## Y6PtZn5 in Cmmm, (010) surface, thickness t = 14.9 Å
DFT (r2SCAN) results
average nearest-neighbor distance ⟨d_NN⟩: 2.971 angstrom
film thickness t from the outermost nuclear positions: 12.54 angstrom
min. internuclear distance: 2.866 angstrom

## ThS2 in Fm-3m, (111) surface, thickness t = 11.4 Å
hybrid DFT (HSE06) results
average nearest-neighbor distance ⟨d_NN⟩: 2.856 angstrom
film thickness t from the outermost nuclear positions: 9.706 angstrom
min. internuclear distance: 2.825 angstrom

## Ag2GeS2Se in Cmc21, (110) surface, thickness t = 12.0 Å
hybrid DFT (HSE06) results
average nearest-neighbor distance ⟨d_NN⟩: 2.321 angstrom
film thickness t from the outermost nuclear positions: 10.98 angstrom
min. internuclear distance: 2.130 angstrom

## rock-salt TaC in Fm-3m, (001) surface, 4.4 Å film
DFT (r2SCAN) results
average nearest-neighbor distance ⟨d_NN⟩: 2.146 angstrom
film thickness t from the outermost nuclear positions: 2.273 angstrom
min. internuclear distance: 2.146 angstrom

## CoCl3 in C2/m, sheet, 1 layer
r²SCAN+rVV10 results
average nearest-neighbor distance ⟨d_NN⟩: 2.239 angstrom
height difference Δz between the highest and lowest atoms: 2.531 angstrom
lattice parameter along the a axis: 5.723 angstrom

## Sc4AgZn5 in P4/mmm, (110) surface, thickness t = 6.9 Å
DFT (r2SCAN) results
average nearest-neighbor distance ⟨d_NN⟩: 2.800 angstrom
film thickness t from the outermost nuclear positions: 4.848 angstrom
min. internuclear distance: 2.678 angstrom

## CaLaNiCu in Amm2, (010) surface, thickness t = 7.9 Å
DFT (r2SCAN) results
average nearest-neighbor distance ⟨d_NN⟩: 2.657 angstrom
film thickness t from the outermost nuclear positions: 6.325 angstrom
min. internuclear distance: 2.467 angstrom

## GaS2 in P-1, free-standing 2D crystal, layer count 1
HSE06+D3 results
average nearest-neighbor distance ⟨d_NN⟩: 2.204 angstrom
height difference Δz between the highest and lowest atoms: 2.776 angstrom
lattice parameter along the a axis: 3.666 angstrom
unit-cell edge length b: 7.464 angstrom